Crystal, Space group, System, Functional, Result
delafossite PdCoO2, -, [1-100] axis strained uniaxially by -0.75%, HSE, lowest q = 0 optical phonon frequency ν_opt (minus sign if imaginary) 171.8 1/cm
LiHfIrSn, F-43m, -, GGA-PBEsol, lowest q = 0 optical phonon frequency ν_opt (minus sign if imaginary) 151.3 1/cm; average lattice thermal conductivity at 300 K 16.31 W m⁻¹ K⁻¹; mean κ_lat of the monoisotopic crystal at T = 300 K 17.08 W m⁻¹ K⁻¹; ⟨ε_∞⟩ 15.95; directionally averaged long-wavelength refractive index 3.994; signed birefringence (n_ε − n_ω) 0.000
Sc2GeTe4, C2/m, -, GGA-PBEsol, lowest q = 0 optical phonon frequency ν_opt (minus sign if imaginary) 66.98 1/cm; average lattice thermal conductivity at 300 K 1.737 W m⁻¹ K⁻¹; mean κ_lat of the monoisotopic crystal at T = 300 K 1.749 W m⁻¹ K⁻¹
Hg3Se2Te, Imm2, -, AM05, lowest q = 0 optical phonon frequency ν_opt (minus sign if imaginary) 22.87 1/cm
MgAl2SeSTe2, #1, -, r²SCAN, lowest q = 0 optical phonon frequency ν_opt (minus sign if imaginary) 65.29 1/cm; ⟨ε_∞⟩ 5.437; directionally averaged long-wavelength refractive index 2.332
Cs3Li3Bi2, #166, -, WC, lowest q = 0 optical phonon frequency ν_opt (minus sign if imaginary) 33.34 1/cm
AgAlSiSe4, #82, [001] axis strained uniaxially by +1%, r²SCAN, lowest q = 0 optical phonon frequency ν_opt (minus sign if imaginary) 50.91 1/cm; ⟨ε_∞⟩ 6.220; directionally averaged long-wavelength refractive index 2.494; signed birefringence (n_ε − n_ω) -0.037
TiMoCN, #25, -, GGA-PBEsol, lowest q = 0 optical phonon frequency ν_opt (minus sign if imaginary) 224.4 1/cm; e-ph coupling constant 0.660; electron mean free path λ (300 K) 2.990 nm
SC16 GaAs, #205, -, GFN1-xTB (tight binding), lowest q = 0 optical phonon frequency ν_opt (minus sign if imaginary) 52.49 1/cm
La2RhAuC, #123, -, PET-MAD-S 1.6 (machine-learned potential), lowest q = 0 optical phonon frequency ν_opt (minus sign if imaginary) 21.20 1/cm
SrGaAlS4, P4/nbm, -, HSE, lowest q = 0 optical phonon frequency ν_opt (minus sign if imaginary) 57.90 1/cm
Nb2MoZn, #123, "ε = -2.25% along [110], all other strain components zero", PET-OMat-S (machine-learned potential), lowest q = 0 optical phonon frequency ν_opt (minus sign if imaginary) 124.0 1/cm
CuAg, #59, -, r2SCAN+SOC, lowest q = 0 optical phonon frequency ν_opt (minus sign if imaginary) 70.48 1/cm
In2SbAs, #122, -, GGA-PBEsol, lowest q = 0 optical phonon frequency ν_opt (minus sign if imaginary) 41.31 1/cm; average lattice thermal conductivity at 300 K 10.68 W m⁻¹ K⁻¹; κ_L perpendicular to c at 300 K 10.62 W m⁻¹ K⁻¹; κ_ph ∥ c at 300 K 10.78 W m⁻¹ K⁻¹; mean κ_lat of the monoisotopic crystal at T = 300 K 10.70 W m⁻¹ K⁻¹
Ba2ScSnO6, Fm-3m, -, SevenNet-l3i5 (machine-learned potential), lowest q = 0 optical phonon frequency ν_opt (minus sign if imaginary) 82.11 1/cm
Zr3Co, #63, sheared by +2.25% between the [010] and [001] axes, GGA-PBEsol, lowest q = 0 optical phonon frequency ν_opt (minus sign if imaginary) 81.43 1/cm
CsRb2P, Fm-3m, on the lattice of CsRb2As, HSE12s, lowest q = 0 optical phonon frequency ν_opt (minus sign if imaginary) 47.97 1/cm
Y2PtTe, #166, -, HSE, lowest q = 0 optical phonon frequency ν_opt (minus sign if imaginary) 87.98 1/cm
InGa5AlP7, R3m, -, GGA-PBEsol, lowest q = 0 optical phonon frequency ν_opt (minus sign if imaginary) 39.94 1/cm
Cu2SnTe3, Imm2, -0.8% biaxial strain in the (001) plane, r²SCAN, lowest q = 0 optical phonon frequency ν_opt (minus sign if imaginary) 47.40 1/cm
Bi2STeSe, #10, -, rVV10, lowest q = 0 optical phonon frequency ν_opt (minus sign if imaginary) 36.48 1/cm
Na2ScInI6, #146, -, PET-OMat-S (machine-learned potential), lowest q = 0 optical phonon frequency ν_opt (minus sign if imaginary) 31.07 1/cm
In2Al3GaAs4P2, #8, 3 GPa, GGA-PBEsol, lowest q = 0 optical phonon frequency ν_opt (minus sign if imaginary) 26.88 1/cm
RuPtNi2Ge2, #99, -, PET-OMat-S (machine-learned potential), lowest q = 0 optical phonon frequency ν_opt (minus sign if imaginary) 84.19 1/cm